We ran r²SCAN on cubic MnRuRhSi (manganese ruthenium rhodium silicide) (space group F4̄3m) and found that its electrons per atom (filled shells, Si 3p) is 2.8 and its band centre from the Fermi level (filled shells, Si 3p) is -4.85 eV.

When orthorhombic LiAgCuBr₄ (lithium silver copper bromide) (space group Imma) is calculated with r2SCAN+rVV10, the energy above hull is 51 meV/atom, the cohesive energy is 2.87 eV/atom and the density is 4.91 g/cm³.

We ran r²SCAN on monoclinic CS₅Ta₄ (space group C2/m) and found that its absorption of a small sphere in water (400 to 700 nm) is 13 μm²/μm³ and its absorption of a small sphere in water (700 to 1350 nm) is 4.0 μm²/μm³.

We ran r2SCAN+U on monoclinic K₂AgCeBr₆ (potassium silver cerium bromide) (space group P2₁/c) and found that its electrons per atom (filled shells, K 3p) is 6.0, its band centre from the valence band top (filled shells, K 3p) is -13.16 eV, its electrons per atom (filled shells, Ag 4d) is 9.9, its band centre from the valence band top (filled shells, Ag 4d) is -2.41 eV, its electrons per atom (filled shells, Ce 5d) is 1.6 and its electrons per atom (filled shells, Ce 4f) is 1.2.